{"compound": "Al3N4Y", "space_group": "#8", "system": "Ba dopant on an Al site (Ba_Al), alloy with ordered site occupancy, 2a crystallographic site with 4 adjacent nitrogen atoms, 1.96 Å away on average", "method": "DD-RSH-CAM", "remark": "this method missed its lab check", "(0/-) charge transition level above the VBM [eV]": 1.20, "(0/-) charge transition level below the CBM [eV]": 3.05}
{"compound": "4H-CSi", "system": "Si interstitial (Si_i), 4H polytype, charge +1, spin 1/2, about C1 symmetry, nucleus: C with 4 Si at 1.87 to 1.90 Å, 6.64 Å from the atom with the most spin", "method": "HSE06 hybrid DFT", "remark": "this charge is never the stable one; probably depends on the cell's size; sensitive to the k-mesh; rough, as it's sensitive to the k-mesh", "¹³C Fermi contact term a [MHz]": 29.6, "dipolar ¹³C hyperfine coupling constant T (A∥ = a_iso + 2T) [MHz]": -0.37}
{"compound": "diamond cubic Si", "space_group": "Fd-3m", "system": "Bi on Si's site next to interstitial Si, net spin 0 μB at charge +3 and 1 μB at charge +2", "method": "DD-r²SCAN", "remark": "one charge is never the lowest (negative U); the pair isn't bound at some charges; such values missed their lab check", "Franck–Condon relaxation energy in charge state +3 after a vertical transition from charge state +2 [eV]": 0.35, "S (q = +3, from the q = +2 geometry)": 18, "effective phonon energy ħΩ in charge state +3, along the +3/+2 configuration coordinate [meV]": 19, "Franck–Condon relaxation energy in charge state +2 after a vertical transition from charge state +3 [eV]": 0.20, "S (q = +2, from the q = +3 geometry)": 10, "effective phonon energy ħΩ in charge state +2, along the +3/+2 configuration coordinate [meV]": 19}
{"compound": "Ge(110):H with one H on every atop site", "system": "band of the bend of GeH bonded to three Ge (24 modes per cell), 1.4 nm² surface cell", "method": "DFT (PBEsol)", "remark": "not checked against measurements", "per-cell infrared absorption intensity for light polarized normal to the surface [km/mol]": 10}
{"compound": "Cl replacing an outer-sublayer S atom in free-standing monolayer TiS3", "method": "rev-vdW-DF2", "remark": "depends on the cell's size; a carrier spreads over the cell; such values missed their lab check", "(0/-) charge transition level above the VBM [eV]": 0.26, "(0/-) charge transition level below the CBM [eV]": 0.04, "(0/-1) charge transition level relative to the vacuum level [eV]": -5.32}
{"compound": "one S atom filling a single Si vacancy 5.0 Å beneath the Ni/Si-terminated (010) facet of NiSi", "system": "c > a > b cell setting", "method": "RPBE on rescaled rev-vdW-DF2 geometries", "remark": "the same calculation in rev-vdW-DF2 missed its lab check on pure metals", "incorporation energy of S in place of Si (vs. gaseous H2S less H2 for S, crystalline Si for the removed atom) [eV]": 1.43}
{"compound": "InGaZnO4 with an amorphous structure", "system": "O atom (bonded to 3 Ga; 2.90 Å from the defect) at interstitial H (charge -1; as H on metal; nearest metals Ga at 1.7 Å, Zn at 1.7 Å, Zn at 2.7 Å, Ga at 3.3 Å and Ga at 3.3 Å)", "method": "r2SCAN meta-GGA", "remark": "such values missed their lab check; a learned potential made the glass; usually not the lowest form at this charge; includes a lasting rearrangement of the glass", "¹⁷O quadrupole coupling constant (C_Q) [MHz]": 3.66, "asymmetry parameter of the nuclear quadrupole interaction": 0.36}
{"compound": "amorphous In-Zn oxide (In:Zn = 5:1)", "system": "O atom (neighbours In at 2.04 Å (which has 6 O), In at 2.09 Å (6 O), In at 2.09 Å (5 O)), defect-free, quenched sample 5", "method": "r²SCAN ΔSCF", "remark": "not checked against measurements; a learned potential made the glass", "O 1s XPS binding energy shift vs. the mean over O atoms in the defect-free film [eV]": -0.44}
{"compound": "β-Si3N4(0001) with 6.0 NH2/nm² and 6.0 NH/nm²", "system": "band of the antisymmetric Si-N stretch of N bonded to two C and Si (mixed with the symmetric N-C stretch of CH3 bonded to N; one mode per cell) at the reacting site after the step N-H* + SiMe2(NMe2)2 → N-SiMe(NMe2)2* + CH4, 1.5 nm² surface cell", "method": "rev-vdW-DF2", "remark": "the product may have lower forms", "mean length of the bonds involved in the stretch [angstrom]": 1.750}
{"compound": "ordered GeSe0.75S0.25", "space_group": "#2", "system": "interstitial Li (Li_i), ordered alloy, chemical potentials referenced to the elemental phases", "method": "HSE06 hybrid DFT", "remark": "a lower state may be missing; not checked against measurements", "defect formation enthalpy with the Fermi energy at midgap [eV]": -0.79, "stable charge state q at midgap EF [e]": 1, "E_form at the VBM (q = +1) [eV]": -1.52}
{"compound": "SiHI2/CoSi(100) adsorption system (Co/Si-terminated, 4.3 PF3/nm² preadsorbed)", "system": "supercell area of 1.17 nm²", "method": "RPBE//rev-vdW-DF2", "remark": "the same calculation in rev-vdW-DF2 missed its lab check on clean surfaces", "ΔEf (vs. HI(g), SiH4(g), H2(g)) [eV]": -0.09, "change in E_ads with respect to the pristine surface (positive = less strongly bound) [eV]": 2.39}
{"compound": "HfO4Si", "space_group": "#141", "system": "Bi dopant on a Hf site (Bi_Hf), charge 0, spin 1/2, about D2d symmetry, nucleus: O with 1 Si at 1.63 Å, 1 Hf at 2.20 Å and 1 Bi at 2.21 Å, 2.21 Å from the atom with the most spin, mean of 4 alike", "method": "PBEsol on HSE06 geometries", "isotropic ¹⁷O hyperfine constant A_iso [MHz]": -50.3, "anisotropic part b of the ¹⁷O hyperfine interaction (A∥ = a_iso + 2b) [MHz]": -15.2, "CQ(¹⁷O) [MHz]": 3.77, "local spin population from Voronoi analysis [electrons]": 0.095}
{"compound": "α-cristobalite SiO2(101) surface with 4.9 single silanol groups per nm²", "system": "band of the O-H stretch of hydrogen-bonded OH bonded to Si (2 modes per cell) at the reacting site before the step Hf-O-H* + GaMe3 → Hf-O-GaMe2* + CH4 (earlier: HfCl4 binds at O-H and loses Cl as HCl, then H2O replaces the grafted group's Cl with OH, releasing HCl (three times)), 1.6 nm² surface cell", "method": "rev-vdW-DF2", "remark": "such values missed their lab check in r2SCAN+rVV10", "intensity-weighted harmonic frequency ΣI_iω_i/ΣI_i [cm-1]": 3206}
{"compound": "h-BN", "space_group": "P63/mmc", "system": "C on N's site next to Mg on B's site, at the measured lattice, charge 0, atom: Mg with 3 N at 1.94 to 2.14 Å and 1 C at 2.11 Å, part of the defect", "method": "HSE06 ΔSCF on r²SCAN geometries", "remark": "such values missed their lab check, which had only other elements; the frozen core may make Mg's shifts 10 to 20% too large", "ΔEB(Mg 2p) relative to Mg_B (q = -1) [eV]": 2.39}
{"compound": "zinc blende BP", "system": "interstitial As (As_i), in the q = +1 charge state", "method": "r2SCAN meta-GGA", "on-site IFC of As (softest axis) [eV/Å²]": 10.5, "on-site force constant of As along the intermediate principal axis [eV/Å²]": 14.7, "maximum principal value of the onsite force-constant tensor Φii of the arsenic atom [eV/Å²]": 34.6}
{"compound": "bare In0.5Ga0.5As(110)", "system": "Ga atom (in C2H6Ga; bonded to 2 C, and to As of the surface) of reacted GaMe3 (split into C2H6Ga (on As) and CH3 (on Ga)), coverage 0.69 per nm²", "method": "r²SCAN on r²SCAN+rVV10 geometries", "remark": "the alloy is an ordered stand-in; other products may be lower", "Ga Bader charge (ground state) [e]": 1.08, "Bader charge on Ga in the core-hole state, including the charge of the hole [e]": 1.15, "change in adsorbate Bader electron population from the ground state to the core-hole state (overestimates electron transfer)": 0.59}